Calculated properties

DFT-r2SCAN run on YMnGa4 in Pmma finished: 4d orbital population per Y atom (occupied states) = 2.2, DOS-weighted average of E − E_F over occupied Y 4d states = -2.57 eV, 3d orbital population per Mn atom (occupied states) = 5.8, DOS-weighted average of E − E_F over occupied Mn 3d states = -2.38 eV, 4s orbital population per Ga atom (occupied states) = 1.1, DOS-weighted average of E − E_F over occupied Ga 4s states = -6.49 eV
r²SCAN+U run on FeMn2O5 in Cmcm, No. 63 finished: 3d orbital population per Mn atom (occupied states) = 4.8, DOS-weighted average of E − E_F over occupied Mn 3d states = -4.90 eV, 3d orbital population per Fe atom (occupied states) = 5.7, DOS-weighted average of E − E_F over occupied Fe 3d states = -6.88 eV, 2p orbital population per O atom (occupied states) = 5.0, DOS-weighted average of E − E_F over occupied O 2p states = -4.48 eV